Within HSE06 at r2SCAN's lattice, a defect pair of a substitutional Si impurity at the Hf site and a substitutional Ti impurity at the Hf site in baddeleyite-type HfO2 (charge -1, C1 symmetry, local vibrational mode: the highest of 3, mainly a stretch of O-Si) (remark: its lab check passed, but had no case like this) is found to have a harmonic wavenumber of 915 cm-1. Within RPBE at r2SCAN's lattice, a defect pair of a substitutional F impurity at the O site and an interstitial H atom in wurtzite BeO [P63mc, no. 186] (charge 0, Cs symmetry, local vibrational mode: the 2nd highest of 3, a bend or wag of H across its bonds to Be and Be) is found to have a harmonic wavenumber of 1386 cm-1. Within PBEsol, the band of the symmetric Al-N stretch of N bonded to two Al and two C (mixed with the motion of the slab's own bonds; one mode per cell) at the reacting site after the step SiMe3* → SiMe2* + Me* (earlier: SiMe3(NMe2) dissociates at its bond to NMe2) on bare Al(111) (1.1 nm² cell) (remark: such values missed their lab check in r2SCAN+rVV10; the product may have lower forms) is found to have a harmonic wavenumber of 333 cm-1. Within PBEsol, the band of the bend of OH bonded to Si (mixed with the Si-O stretch of OH bonded to Si; one mode per cell) at the reacting site before the step O-HfCl3* + MeOH → O-HfCl2(OMe)* + HCl (earlier: HfCl4 binds at O-H and loses Cl as HCl) on SiO2(101) (α-cristobalite, 4.9 single silanols/nm²) (simulation cell of 1.6 nm²) (remark: such values missed their lab check in r2SCAN+rVV10) is found to have a harmonic wavenumber of 908 cm-1. Be on Ga's site next to S on As's site in CuAu-I ordered InGaAs2 [P-4m2] (In and Ga in alternate (001) planes (the real alloy is mostly random), charge 0, Cs symmetry, local vibrational mode: the 3rd highest of 3) was studied in PBEsol at r2SCAN's lattice, where its harmonic wavenumber (64-site cell, one k-point) equals 355 cm-1. A defect pair of a substitutional C impurity at the As site and a substitutional C impurity at the As site in c-BAs (charge 0, Cs symmetry, local vibrational mode: the 9th highest of 12 found about its light atoms, in a phonon gap) was studied in r2SCAN (remark: its lab check passed, but had no case like this; the structure may be metastable in r2SCAN; a nearby empty level may soften the modes too much; further local modes may be missing), where its harmonic wavenumber equals 408 cm-1 and its harmonic wavenumber (¹³C in place of ¹²C at both of the defect's C) equals 401 cm-1. Within rev-vdW-DF2, the band of the rock of CH3 bonded to N (mixed with the antisymmetric N-C stretch of CH3 bonded to N; the 2nd highest in wavenumber of 3 such; 6 modes per cell) at the reacting site after the step Ti(NMe2)4 → Ti(NMe2)3* + NMe2* on bare Ir(111) (1.0 nm² cell) (remark: such values missed their lab check in r2SCAN+rVV10; the product may have lower forms) is found to have a harmonic wavenumber (intensity-weighted mean) of 1106 cm-1. A defect pair of a substitutional O impurity at the P site and a substitutional Si impurity at the In site in zinc-blende InP [F-43m, no. 216] (charge +2, Cs symmetry, local vibrational mode: the highest of 7 found about its light atoms, mainly a stretch of Si-O) was studied in r2SCAN (remark: the defect has a further local mode, which wasn't calculated), where its harmonic wavenumber equals 867 cm-1, its harmonic wavenumber (64-site cell, one k-point) equals 866 cm-1, its harmonic wavenumber (¹⁸O in place of ¹⁶O at the defect's O) equals 836 cm-1 and its harmonic wavenumber (³⁰Si in place of ²⁸Si at the defect's Si) equals 856 cm-1. The band of the Si-H stretch of SiH2 bonded to N and O (the lower in wavenumber of 2 such; one mode per cell) at the reacting site before the step O-SiH2(NHtBu)* + H2O → O-SiH2(OH)* + tBuNH2 (earlier: SiH2(NHtBu)2 binds at O-H and loses NHtBu as tBuNH2) on InGaZnO4 (amorphous, surface OH: 6.9 nm⁻²) (simulation cell of 1.2 nm²) was studied in PBEsol (remark: such values missed their lab check in r2SCAN+rVV10; one small patch, and a learned potential made the glass), where its harmonic wavenumber equals 2106 cm-1. The band of the symmetric Si-C stretch of CH3 bonded to Si (one mode per cell) at the reacting site after the step SiMe3(NMe2) → SiMe3* + NMe2* on bare GaN(10-10) (1.0 nm² cell) was studied in PBEsol (remark: the product may have lower forms), where its harmonic wavenumber equals 604 cm-1. Within rev-vdW-DF2, the band of the antisymmetric Al-F stretch of F bonded to two Al (mixed with the Al-F stretch of F bonded to two Al; the higher in wavenumber of 2 such; 2 modes per cell) on fluorinated α-Al2O3(0001), with 15.3 bridging F per nm² (simulation cell of 1.4 nm²) (remark: such values missed their lab check in r2SCAN+rVV10) is found to have a harmonic wavenumber (intensity-weighted mean) of 565 cm-1. A defect pair of a substitutional F impurity at the O site and a substitutional Si impurity at the La site in A-La2O3 (charge 0, at a 4-fold site of O, C1 but nearly Cs symmetry, local vibrational mode: the 2nd highest of 2) was studied in r2SCAN (remark: its lab check passed, but had no case like this), where its harmonic wavenumber equals 663 cm-1 and its harmonic wavenumber (³⁰Si in place of ²⁸Si at the defect's Si) equals 655 cm-1.